DFT-LDA predicts that neutral interstitial Ni in NiCdF6 (R-3) (32-atom cell, from the pure elements) has a defect formation energy of -1.2 eV. GGA-PBEsol predicts that ordered In0.2Al0.8As0.4Sb0.6 (Cm) has a longitudinal speed of sound in a polycrystal of 4.657 km/s, a transverse speed of sound in a polycrystal of 2.591 km/s and an elastic Debye temperature of 285.2 K. GGA-PBEsol predicts that the (001) surface of Sr2La2O5 (Cmce) (10.2 Å film) has a theoretical smallest direct gap of 2.693 eV. DFT-LDA predicts that neutral interstitial Pd in Sr2PdGa3 (P-6m2) (24-atom cell, from the pure elements) (remark: doubtful: it includes the strain energy of another functional's geometry) has a defect formation energy of 0.0 eV.